Computed values

Within DFT-PBEsol, the neutral potassium vacancy in potassium indium hydride (KInH) [R$\bar{3}$m] (calculated in a cell of 24 atoms) (remark: doubtful: the moment doesn't fit the electron count, so bands are partly filled on this k-mesh) is found to have a total spin magnetic moment of the cell of 0.555 Bohr magnetons and a maximum local spin moment of 0.040 Bohr magnetons.

Neutral iron on the phosphorus site in thorium iron phosphide (ThFe$_4$P$_{12}$) [Im$\bar{3}$] (calculated in a cell of 34 atoms) was studied in PBEsol+U, where its total spin magnetic moment of the cell equals 3 Bohr magnetons and its maximum local spin moment equals 2.911 Bohr magnetons.

An iron dopant on a copper site in hexagonal delafossite CuO$_2$Sc (1-in-8 replacement) was studied in DFT-HSE06, where its total spin magnetic moment of the cell equals 3 Bohr magnetons and its maximum local spin moment equals 2.760 Bohr magnetons.

A nitrogen dopant on an oxygen site in La$_3$O$_3$Se [R$\bar{3}$] (N doping level: 16.7%) was studied in DFT-PBEsol, where its total spin magnetic moment of the cell equals 1 Bohr magnetons and its maximum local spin moment equals 0.026 Bohr magnetons.

Neutral manganese on the sulfur site in F$_2$MnO$_6$S$_2$ [P$\bar{3}$] (calculated in a cell of 33 atoms) was studied in rVV10, where its total spin magnetic moment of the cell equals 16 Bohr magnetons and its maximum local spin moment equals 3.919 Bohr magnetons.

A neutral Mg vacancy in MgZn2Se3 [I-4m2] (30-atom cell) was studied in r2SCAN+D3(BJ), where its total spin magnetic moment of the cell equals 1.989 Bohr magnetons and its maximum local spin moment equals 0.235 Bohr magnetons.

Within DFT-PBEsol, Zr substituting for Cu in Cu2CdSiS4 [Pmn21] (12.5% Zr) is found to have a total spin magnetic moment of the cell of 0.926 Bohr magnetons and a maximum local spin moment of 0.339 Bohr magnetons.

The neutral magnesium vacancy (site 1 of 2) in magnesium zinc oxide (MgZnO$_2$) [Pmc2$_1$] (calculated in a cell of 32 atoms) was studied in DFT-PBEsol (remark: doubtful: the moment doesn't fit the electron count, so bands are partly filled on this k-mesh), where its total spin magnetic moment of the cell equals 1.87 Bohr magnetons and its maximum local spin moment equals 0.396 Bohr magnetons.

Within DFT-PBEsol, a neutral As vacancy (site 2 of 3) in Al6As5Sb [C222] (24-atom cell) (remark: doubtful) is found to have a total spin magnetic moment of the cell of 0.339 Bohr magnetons and a maximum local spin moment of 0.036 Bohr magnetons.

Within DFT-r2SCAN, a carbon dopant on a nitrogen site in Ba$_3$N$_2$O$_{12}$Si$_6$ [P$\bar{3}$] (1-in-4 replacement) is found to have a total spin magnetic moment of the cell of 1 Bohr magnetons and a maximum local spin moment of 0.369 Bohr magnetons.

Within DFT (LDA), a bismuth dopant on a selenium site (site 2 of 2) in O$_2$Se [Pmc2$_1$] (1-in-8 replacement) is found to have a total spin magnetic moment of the cell of 1 Bohr magnetons and a maximum local spin moment of 0.343 Bohr magnetons.

Within DFT-r2SCAN, an arsenic dopant on a cadmium site in wurtz-stannite Ag$_2$CdS$_4$Si (1-in-4 replacement) is found to have a total spin magnetic moment of the cell of 1 Bohr magnetons and a maximum local spin moment of 0.355 Bohr magnetons.